According to r2SCAN+rVV10, Sr4PtAsO [I4mm, No. 107] has an unscreened intraband plasma energy of 2.21 eV, a minimum unscreened ħω_p over polarizations of 0.44 eV, a lowest plasmon frequency of 7.04 eV, an interband absorption onset energy of 0.33 eV, a percentage of solar radiation absorbed by an opaque slab of 70 % and a light transmittance τ_v of a 10 nm layer of 53 %.

According to r²SCAN, FeCoAs [P-62m] has a max. atomic-sphere spin moment m_s of 2.81 Bohr magnetons.

According to r²SCAN, BaCo12B6 [R-3m, No. 166] has a Ba 5p orbital occupancy per atom of 5.9, a Ba 5p-band center vs. E_F (occupied states) of -12.49 eV, a Co 3d orbital occupancy per atom of 7.8, a Co 3d-band center vs. E_F (occupied states) of -2.21 eV, a B 2p orbital occupancy per atom of 2.7 and a B 2p-band center vs. E_F (occupied states) of -4.15 eV.

At the r2SCAN+rVV10 level, Ca6Sb2AsP [P2_1/c, No. 14] shows a V/N of 31.0 Å³ per atom.

According to r²SCAN, Pd2PtAu9 [P4/mmm] has a V/N of 16.9 Å³ per atom.

At the r²SCAN level, Ca2NiAsN [P4/mmm] shows a formation energy of -0.90 eV per atom.

According to r²SCAN, Mg3PdAl3Si2 [P-62m, No. 189] has an interband part of Im ε(ω) at a photon energy of 3 eV of 29 and an interband part of Im ε(ω) at a photon energy of 5 eV of 6.9.

At the r²SCAN level, La2NiIr3Al4 [P-4m2, No. 115] shows an average Bader charge of La of 1.59 e, an average Bader charge of Ni of -1.06 e, an average Bader charge of Ir of -3.08 e and an average Bader charge of Al of 1.78 e.

According to r2SCAN+U, SrNi(SeO4)2 [R-3, No. 148] has a ratio of bulk modulus to shear modulus of 1.71, a v_l of 4.80 km s⁻¹, a transverse acoustic velocity of 2.75 km s⁻¹, a Debye velocity of 3.05 km s⁻¹, a Debye temp. of 390 K and a minimum lattice thermal conductivity κ_min of 1.1 W m⁻¹ K⁻¹.

At the r²SCAN level, HoNiAl [P-62m, No. 189] (remark: metallic, and in good metals electrons carry most of the heat) shows a carrier thermal conductivity at 300 K according to the Wiedemann–Franz law of 18 W m⁻¹ K⁻¹, a ratio of bulk modulus to shear modulus of 2.67, a v_l of 4.43 km s⁻¹, a transverse acoustic velocity of 2.21 km s⁻¹, a Debye velocity of 2.48 km s⁻¹, a Debye temp. of 284 K and a minimum lattice thermal conductivity κ_min of 0.73 W m⁻¹ K⁻¹.

At the r2SCAN+rVV10 level, K3WS4 [Pnma, No. 62] shows an absolute value of the spin moment μ_S at the W site (SOC included) of 0.42 Bohr magnetons.

According to r²SCAN, LaPt2Zn9 [I4_1/amd, No. 141] has a density of states at the Fermi level of 0.46 per eV per atom.

At the r2SCAN+rVV10 level, Rb3Bi2PuTe6 [C2/m, No. 12] shows a net magnetization of 0.00 μB per atom.

According to r²SCAN, the 57Fe Mössbauer parameters of CsFeAlH6 [P312, No. 149] has a δ_IS (Fe, rel. to α-Fe) of 0.08 mm/s, a quadrupole splitting ΔE_Q of Fe of 0.53 mm/s, a V_zz(Fe) of 3.21 ×10²¹ V/m² and an asymmetry parameter of the electric field gradient at Fe of 0.00.

At the r2SCAN+rVV10 level, YSb3 [Pmm2, No. 25] shows a reflectance at 450 nm of 59 %, a reflectance at 550 nm of 57 %, a reflectance at 633 nm of 54 % and a reflectance at 650 nm of 55 %.

According to HSE, C12H18BrN4O3Re [P-1, No. 2] has a calculated band-gap energy of 4.84 eV.